Computed values

Q: What does SCAN give for Ga3ScAl2N6 [P31m, #157] ((0001) biaxial strain, ε = +0.5%)?
A: The me* is 0.24 mₑ.

Task: estimate the rev-vdW-DF2 result for Cs2AgYF6 [Fm-3m, #225].
Answer: me* 0.48 mₑ

Task: estimate the revPBE result for a freestanding sheet of PbSe (lead selenide).
Answer: me* 0.12 mₑ

In the lab, Si (phase not stated) shows an electron mass of 0.19 m_e (lowest value of the anisotropic mass).
Task: estimate the rSCAN result for lonsdaleite silicon.
Answer: me* 0.27 mₑ

Q: What does GGA-PBEsol give for BaSrNI [R3m, #160]?
A: The me* is 0.53 mₑ.

Task: estimate the GLLB-SC result for a freestanding sheet of PbHgSe2 (+1.5% in-plane biaxial strain).
Answer: me* 0.05 mₑ

Q: What does rev-vdW-DF2 give for W3MoTe8 [P-6m2]?
A: The me* is 0.46 mₑ.

Task: estimate the DFT-LDA result for GeSi3O8 [Cmmm, #65] ((001) biaxial strain, ε = +1.6%).
Answer: me* 0.47 mₑ

Q: What does GGA-PBE give for Al2PSb [R3m, #160] (-2% [0001] uniaxial strain)?
A: The me* is 0.16 mₑ.

Task: estimate the GGA-PBEsol result for Ba3Al2ZrO8 [Cm, #8].
Answer: me* 0.57 mₑ

Task: estimate the GGA-PBEsol result for Na6S5O [P3].
Answer: me* 0.39 mₑ

Q: What does GGA-PBEsol give for Pb2HfTiO6 [R3m, #160]?
A: The me* is 1.18 mₑ.

Q: What does GGA-PBEsol give for InAl4N5 [R3m, #160]?
A: The me* is 0.28 mₑ.

Q: What does r²SCAN give for 1T-hafnium disulfide?
A: The me* is 0.61 mₑ.

Task: estimate the GGA-PBE result for Cd2SnGeO6 [R3, #146] ((0001) biaxial strain, ε = +2.4%).
Answer: me* 0.14 mₑ

Task: estimate the GGA-PBEsol result for a freestanding sheet of NbSI2 (remark: doubtful).
Answer: me* 0.31 mₑ

Q: What does GGA-PBEsol give for Sr2ZnTeO6 [C2/m, #12]?
A: The me* is 0.38 mₑ.

Task: estimate the MS2 result for GaAlP2 [P3m1, #156] (+1.5% strain along [11-20], no Poisson relaxation).
Answer: me* 0.40 mₑ

Q: What does DFT-LDA give for Ba2NF [P-3m1, #164]?
A: The me* is 0.61 mₑ.

Task: estimate the DFT-LDA result for CdSnI4 [C2/m, #12] (remark: doubtful).
Answer: me* 0.70 mₑ

Q: What does GGA-PBE give for Zn3GaAlO6 [R3m, #160] (+3% strain along [0001], no Poisson relaxation)?
A: The me* is 0.22 mₑ.

Q: What does LAK give for Ba2ZrSnO6 [P4/mmm]?
A: The me* is 0.40 mₑ.

Task: estimate the PBE+D3(BJ) result for Se (selenium) [P3_121, #152] ((0001) biaxial strain, ε∥ = +3%, ε⊥ = 0).
Answer: me* 0.14 mₑ

Task: estimate the DFT-LDA result for InScO3 [R3c] (at 20 GPa).
Answer: me* 0.43 mₑ